La4GeAsSe2 in Imma, ordered, space group Imma, 62% unlike pairs | DFT (r2SCAN) | average DOS within approximately ±0.4 eV of the Fermi level: 0.302 states/eV per atom | energy difference ΔE with respect to the P2/m ordered configuration: 4.502 meV/atom